When Zn₂CoMnO₄ in P3m1 is calculated with r2SCAN+U, the magnetic moment is 0.00 μB/atom.
As measured, Ag5Fe3F14 (phase not stated) has a saturation moment per atom of 0.226 μB (powder, extrapolated to 0 K). When Ag₅Fe₃F₁₄ in R3̄m is calculated with HSE06 hybrid DFT (remark: the magnetic order is undecided), the magnetic moment is 0.00 μB/atom.
When barium monoferrite (BaFe₂S₄) is calculated with r2SCAN meta-GGA, the magnetic moment is 0.00 μB/atom.
Experimentally, HoIr2 (Fd-3m) has a saturation moment per atom of 2.5 μB (MgCu2 type). When cubic Laves phase HoIr₂ is calculated with r2SCAN meta-GGA (remark: 4f moments left out), the magnetic moment is 0.00 μB/atom.
When Ru3Ir in Pm-3m is calculated with r2SCAN meta-GGA, the magnetic moment is 0.00 μB/atom.
We ran r2SCAN+rVV10 on Pt₃P₇ in Pc and found that its magnetic moment is 0.00 μB/atom.
We ran r2SCAN meta-GGA on Zr₃Pt₄Sb₄ in Pc and found that its magnetic moment is 0.00 μB/atom.
When YVI₅ in C2/m is calculated with r2SCAN+U+rVV10 (remark: the magnetic order is undecided), the magnetic moment is 0.00 μB/atom.